Calculated properties

amorphous In-Ga mixed oxide with a molar In-to-Ga ratio of 1:2, Ga atom (bonded to 5 O; 3.71 Å from the defect) at an O vacancy (charge 0; the missing O was bonded to 1 In and 2 Ga; nearest metals In at 1.7 Å, Ga at 1.8 Å, Ga at 2.8 Å, Ga at 3.1 Å and In at 3.3 Å) / HSE06 on r²SCAN geometries (remark: such values missed their lab check; a learned potential made the glass; includes a lasting rearrangement of the glass) / quadrupole interaction constant C_Q of the ⁷¹Ga nucleus 25.7 MHz
α-cristobalite SiO2(101) with 4.9 single silanols per nm², reaction O-Mn(iPr-amd)* + H2S → O-Mn(SH)* + HiPr-amd (co-reactant's ligand exchange; following O-H* + Mn(iPr-amd)2 → O-Mn(iPr-amd)* + HiPr-amd; the grafted Mn is bonded to one O and one OH of the surface; iPr-amd = N,N'-diisopropylacetamidinato), 1.63 nm² cell / transition-state theory on ωB97M-V//r²SCAN+rVV10 (remark: r2SCAN+rVV10 missed its lab check on barriers; a barrierless path may exist; a lower path may exist; the products lie above the transition state) / log10 of the number of barrier crossings per second per free site from the gas at 1 Torr, 100 °C 3.5 / log10 of the number of barrier crossings per second per free site from the gas at 1 Torr, 200 °C 3.2 / log10 of the number of barrier crossings per second per free site from the gas at 1 Torr, 300 °C 3.0 / log10 of the number of barrier crossings per second per free site from the gas at 1 Torr, 400 °C 2.9 / log10 of the surface reaction rate constant in s⁻¹, starting from the adsorbed state, at 100 °C 9.1 / log10 of the surface reaction rate constant in s⁻¹, starting from the adsorbed state, at 200 °C 9.8
rutile stannic oxide, N-Ga pair (NO–GaSn), charge -1, spin 1/2, about C2v symmetry, nucleus: Ga with 5 O at 1.98 to 2.04 Å and 1 N at 2.03 Å, part of the defect, 2.03 Å from the atom with the most spin / PBEsol on HSE06 geometries (remark: the isotropic part lacks core polarization) / isotropic hyperfine parameter a(⁶⁹Ga) -92.1 MHz / ⁶⁹Ga anisotropic hyperfine parameter b (A∥ = a + 2b) -0.80 MHz
first intermediate in the aqueous oxidation of the Ge-Si bond of Ge(OH)-Si at a corner of a ten-atom cage cut from silicon and capped with H, as on a (111) face, with Si elsewhere (a cluster model of SiGe) by H2O2, 3 further explicit waters, etchant at 1 mol/L, multistep oxidation; at this point: with the bond whole / B3LYP-D4/C-PCM / Ge–Si distance to the leaving group 2.404 Å
IrF6* dissociation to IrF5* + F* on F/Ir(211) with an initial coverage of 11.0 F atoms/nm², surface cell area 1.09 nm² / harmonic transition-state theory on r²SCAN+rVV10//rev-vdW-DF2 (remark: the same calculation in rev-vdW-DF2 missed its lab check on clean surfaces' barriers; the barrier may be too high, as the path starts above the reactants' lowest state; the layer rearranges into a higher form than its reference, and a lower one may exist; a lower path, on which other bonds change too, may exist; may be too fast, as any rise to the separated fragments isn't counted) / log10 of the reactive sticking coefficient at 300 °C, neglecting site blocking by the layer -1.7
amorphous Ga-Zn mixed oxide with a molar Ga-to-Zn ratio of 5:1, O atom (neighbours Ga at 1.80 Å (which has 4 O), Ga at 1.82 Å (4 O), Zn at 1.97 Å (5 O)), non-defective cell, melt-quench realization 7 / r²SCAN (remark: not checked against measurements; a learned potential made the glass) / initial-state O 1s core-level binding energy shift relative to the O average in the defect-free film -0.43 eV
protonolysis reaction Sc(NH2)Br2(g) + NH3(g) → Sc(NH2)2Br(g) + HBr(g) / ωB97M-V//ωB97X-D3(BJ) (remark: this method missed its lab check on transition metals' reaction enthalpies) / enthalpy change from reactants to products at 298 K 105.3 kJ/mol / Gibbs free energy of the products relative to the reactants at 100 °C and 1 bar 104.3 kJ/mol / Gibbs free energy of the products relative to the reactants at 200 °C and 1 bar 103.3 kJ/mol / Gibbs free energy of the products relative to the reactants at 300 °C and 1 bar 102.1 kJ/mol / Gibbs free energy of the products relative to the reactants at 400 °C and 1 bar 100.7 kJ/mol
near-interface O dangling bond back-bonded to three Hf for amorphous HfO2 on monolayer MoS2, 1.4 Å into the amorphous HfO2 from interface 2, total charge 0, reaction: O-H → bare O + H on a nearby anion / HSE06+D3(BJ) (remark: one path at one site in one model; not checked against measurements) / E_a,fwd 0.27 eV / reverse activation energy 0.40 eV / energy of reaction (final minus initial state) -0.13 eV
diamond cubic Si [Fd-3m], Pt on Si's site next to interstitial F, net spin 0 μB at charge +1 and 1 μB at charge 0, in a metastable form at charge +1 / r²SCAN (remark: such values missed their lab check) / photoluminescence linewidth at 0 K for recombination of a conduction-band electron with the defect in charge state +1 0.10 eV / FWHM at 0 K of the luminescence from hole capture by a centre of charge 0 0.10 eV
an extra P atom in amorphous Ta50C25N25, relaxed from the largest voids, mean over sites / r²SCAN (remark: this method missed its lab check; a learned potential made the glass; other atoms move most in some hops; some hops don't start from their lowest state; the glass settled further at some sites; single hops understate the barrier to diffusion) / minimum single-hop barrier 1.83 eV / E_sol at the saddle point of the easiest hop, referenced to bulk P 2.22 eV
a (001) superlattice of perovskite BaTiO3 and CaTiO3, 1 and 1 cation planes in turn, stress-free, space group Pmm2, pseudocubic axes a ≤ b / GGA-PBEsol (remark: not checked against measurements; its symmetry isn't settled) / cell length a 3.878 Å / cell length b 4.049 Å / unit-cell edge length c 3.874 Å / V/f.u. 60.84 Å³ / average cation–anion–cation bond angle between linked octahedra 169.9 deg
a 5-atom Sn cluster on bare RuO2(110), lowest form found, unreacted with the surface / r²SCAN+rVV10 (remark: this method missed its lab check; the slab's magnetism may be an artefact) / island binding energy per atom with respect to well-separated adatoms (> 0 if bound) -0.25 eV / energy cost of splitting off one atom as an isolated adatom -0.12 eV / E_b/n relative to isolated gas-phase atoms (positive = bound) 3.99 eV
gaseous MnCp(NH2), name: amido(cyclopentadienyl)manganese / binary-encounter-Bethe (BEB) theory on G0W0 levels//ωB97X-D3(BJ) (remark: not checked against measurements) / total electron-impact ionization cross section at the peak 18.9 Å² / electron energy at the ionization cross section maximum 76 eV
Si-C bond cleavage of the Si(OH)3-C6H5 cluster by the OH⁻ anion in aqueous solution (pristine or plasma-exposed low-k film model), 3 additional explicit water molecules, 1 M etchant, associative mechanism / LC-ωPBE-D3(BJ)/SMD//B3LYP-D4 (remark: this method missed its lab check) / relative Gibbs energy of the pre-reactive complex (25 °C, separated reactants as zero) -10.2 kJ/mol / Gibbs free energy of the first transition state (Si-O bond formation) relative to the separated reactants at 25 °C 42.7 kJ/mol / Gibbs energy of the addition intermediate at 25 °C measured from the isolated reactants 21.9 kJ/mol / ΔG(isolated reactants → transition state 2) for Si–C cleavage accompanied by H transfer at 25 °C 119.3 kJ/mol / relative free energy of the product complex (PC) at 25 °C, with the sum of the isolated reactants set to zero -106.4 kJ/mol
gallium(III) arsenide, Li-Ga pair (Li_i–Ga_As), charge -1, C3v symmetry, local vibrational mode: the highest of 3, mainly a stretch of Ga-Li / r²SCAN / isotope shift Δω of the harmonic mode frequency for the ⁶Li defect relative to the ⁷Li defect 28.9 cm⁻¹
As vacancy near the As-terminated In0.5Ga0.5As(001)/Al2O3 interface, 1.1 Å into the In0.5Ga0.5As from interface 1, the upper As-terminated (001) face of In0.5Ga0.5As against Al2O3, at a site bonded to 1 Al + 1 Ga + 1 In / HSE (remark: one site in one model; one charge is only metastable; not converged with the cell's size; this method missed its lab check) / defect transition level (+3/+2) above E_V of In0.5Ga0.5As 0.54 eV / trap depth below the In0.5Ga0.5As conduction band edge, +3/+2 transition -0.02 eV / defect level (+3/+2) above E_V of a-Al2O3 4.61 eV / trap depth below the conduction band of amorphous Al2O3, +3/+2 transition 0.82 eV / defect transition level (+2/+1) above E_V of In0.5Ga0.5As -0.21 eV / trap depth below the In0.5Ga0.5As conduction band edge, +2/+1 transition 0.73 eV
Mo substituting for Al at the Σ5 (210)[001] symmetric tilt grain boundary in CsCl-type RuAl, 2.51 solute atoms per nm² / PBEsol + Landauer transport (remark: the same calculation in r2SCAN missed its lab check on pure metals' clean boundaries; the solute hardly binds there; the solute's site lies off the boundary plane; may not be converged) / solute contribution to the specific grain boundary resistance 0.34 fΩ m² / resistance–area product (RA) 2.04 fΩ m² / mean electron reflectivity 73.2 % / Landauer conductance per unit area 0.3587 ×10¹⁵ S/m²
Hg-doped InP (F-43m, 3.1×10²⁰ cm⁻³, 1.56% of In sites substituted), periodically repeated neutral impurity, at the pure host's r2SCAN+rVV10 lattice constants, SOC not included / r²SCAN (remark: the same calculation in HSE06 missed its lab check) / optical band gap widening 0.146 eV / m*_h,opt 0.528 m0 / unscreened plasma energy ħω_p 0.894 eV
zircon-type hafnium orthosilicate, Si-N pair (SiHf–NO), charge 0, spin 1/2, about Cs symmetry, nucleus: Si with 3 O at 1.63 to 1.64 Å and 1 N at 1.78 Å, 1.78 Å from the atom with the most spin / DD-PBE0 on HSE06 geometries / Voronoi spin population of the atom 0.013 electrons
Bi at the Σ7 (321)[-111] symmetric tilt grain boundary in bcc Mo, area per solute atom of 0.93 nm² / GGA-PBEsol (remark: only its sign in r2SCAN was checked against measurements) / Rice-Wang strengthening energy per solute atom (positive = strengthening, negative = embrittling), solute left at its as-cleaved site -1.88 eV
amorphous In-Ga oxide (In:Ga = 1:1), O atom (bonded to 3 Ga; 2.60 Å from the defect) at interstitial H (charge -1; as a hydroxyl; nearest metals Ga at 2.3 Å, In at 2.6 Å, In at 2.7 Å, Ga at 2.7 Å and Ga at 2.7 Å) / LAK on r²SCAN geometries (remark: such values missed their lab check; a learned potential made the glass; metals trap two of the electrons, and in HSE06 such forms are almost never as stable as charge +1; includes a lasting rearrangement of the glass) / ¹⁷O quadrupole coupling constant (C_Q) 3.64 MHz
F-covered bixbyite In2O3(111) with 3.4 F atoms per nm², reaction In(NMe3)* + 3 F* → In vacancy + InF3(NMe3)(g) at a top In atom (originally bonded to 3 O and 3 F), 1.78 nm² surface cell / ωB97M-V//r²SCAN+rVV10 (remark: not checked against measurements; a state may be metastable) / desorption energy of the volatile etch product 5.76 eV
β-silicon nitride [No. 176], Pd replacing Si (PdSi), charge +1, spin 1/2, about Cs symmetry, nucleus: N with 3 Si at 1.73 to 1.74 Å, 4.51 Å from the atom with the most spin, mean of 2 alike / PBEsol on HSE06 geometries / a_iso(¹⁴N) 3.15 MHz / ¹⁴N anisotropic hyperfine constant b (A∥ = a + 2b) 1.70 MHz / ¹⁴N quadrupole coupling constant e²qQ/h -1.85 MHz / Voronoi spin population of the atom 0.032 electrons
A-lanthanum(III) oxide, Bi replacing La (BiLa), total magnetic moment 0 μB for q = 0 and 1 μB for q = -1, metastable configuration at q = 0 / DD-r²SCAN (remark: one charge is never the lowest (negative U)) / (0/−) thermodynamic transition level above the valence band edge 4.48 eV / (0/−) thermodynamic transition level below the conduction band edge 1.56 eV
a-InGaZnO (In:Ga:Zn = 2:1:3), Ga atom (bonded to 4 O; 3.21 Å from the defect) at an O vacancy holding one H (charge +1; as H on metal; the missing O was bonded to 2 In, 1 Ga and 1 Zn; nearest metals Ga at 1.7 Å, In at 2.2 Å, In at 2.5 Å, Zn at 2.5 Å and Ga at 3.2 Å) / LAK on r²SCAN geometries (remark: such values missed their lab check; a learned potential made the glass) / quadrupole interaction constant C_Q of the ⁷¹Ga nucleus 16.9 MHz
monoclinic HfO2 [P21/c], As on O's site, threefold O site, charge +5, As relaxed off the site, like an interstitial beside a vacancy, no free-carrier scattering, 1e20 defects/cm³, averaged over directions / HSE06 (partly with r²SCAN force constants) + T-matrix and Boltzmann transport (remark: the same calculation in r2SCAN missed its lab check on dopants that give free carriers; the defect's scattering is probably a little low; the host's anharmonic force constants fit less well than usual) / reduction in lattice thermal conductivity at 300 K 35 % / 300 K thermal resistivity rise due to defects 41 m K/kW
Co deposition on an Co(0001) substrate by thermal ALD with sequential exposures to CoH(PF3)4 and then O2, doses: 10 Pa for 2 s then 100 Pa for 10 s, with 5 s purges / a mean-field microkinetic model on rev-vdW-DF2 (worse than guessing on published processes) (remark: this model missed its lab check; may miss an oxide, with no Hubbard U; no growth of Co, with solid Co3O4 favoured; that may be false, as this functional puts deposition too far uphill) / net growth per cycle (GPC) of Co at 100 °C 0.098 atoms/nm²
the gas-phase dissociation BMe3(SMe2) → BMe3 + Me2S / PBE0-D3(BJ)//ωB97X-D3(BJ) (remark: not checked against measurements) / bond strength (BDE, 0 K) 0.37 eV
iridium monosilicide [No. 62], diffusion of interstitial P, parallel to [010], the direction of highest diffusivity, in P2 gas at 1 bar, treated as a dilute solid solution with no compound phases, at equilibrium P replaces one Si and pushes it off its site / r²SCAN+rVV10 + harmonic transition-state theory on rescaled r²SCAN geometries and vibrations (remark: not checked against measurements; the lowest interstitial has a host atom off its site, which may take a high barrier to reach; in the undisturbed crystal it would dissolve less, bind to vacancies more strongly and perhaps move faster; one saddle of the network is mostly a move of host atoms, with an assumed prefactor; one hop wasn't confirmed by a DFT saddle, so a barrier may be higher) / log₁₀ of the permeability Φ (atoms m⁻¹ s⁻¹) at 100 °C -12.9 / log₁₀ of the permeability Φ (atoms m⁻¹ s⁻¹) at 400 °C 0.5 / log₁₀ of the permeability Φ (atoms m⁻¹ s⁻¹) at 800 °C 6.7
alpha-aluminium oxide, Ca-C pair (CaAl–CO), charge 0, spin 1/2, about C1 symmetry, nucleus: O with 1 C at 1.51 Å and 3 Al at 1.86 to 2.20 Å, 1.51 Å from the atom with the most spin / DD-PBE0 on HSE06 geometries (remark: this charge is never the stable one) / ¹⁷O Fermi contact term -8.04 MHz / ¹⁷O anisotropic HFCC A_aniso (A∥ = A_iso + 2A_aniso) -10.6 MHz / ¹⁷O NQCC -9.15 MHz / Voronoi spin population of the atom 0.052 electrons
amorphous In-Ga-Zn oxide (In:Ga:Zn = 2:3:1), Ga atom (neighbours O at 1.86, 1.89, 2.01 and 2.17 Å; H at 1.62 Å; nearest metal In at 3.28 Å; 1.62 Å from the defect) at an O vacancy holding one H (charge -1; as H on metal; the missing O was bonded to 2 In and 2 Ga; nearest metals Ga at 1.8 Å, In at 2.4 Å, Ga at 2.5 Å, In at 3.1 Å and In at 3.3 Å) / r²SCAN (remark: such values missed their lab check; a learned potential made the glass; it may ionize in a larger cell; metals trap two of the electrons, and in HSE06 such forms are almost never as stable as charge +1) / quadrupole interaction constant C_Q of the ⁷¹Ga nucleus -22.5 MHz / η_Q 0.53
the gas-phase protolysis Ti(CH3)Cl3 + CH3OH → Ti(CH3O)Cl3 + CH4 / transition-state theory with Eckart tunneling on r²SCAN-D4//ωB97X-D3(BJ) (remark: the same calculation in ωB97M-V missed its lab check on rates) / log10 k at 100 °C (high-pressure limit, k in cm³ molecule⁻¹ s⁻¹) -16.3 / log10 k at 200 °C (high-pressure limit, k in cm³ molecule⁻¹ s⁻¹) -16.0 / log10 k at 300 °C (high-pressure limit, k in cm³ molecule⁻¹ s⁻¹) -15.8 / log10 k at 400 °C (high-pressure limit, k in cm³ molecule⁻¹ s⁻¹) -15.6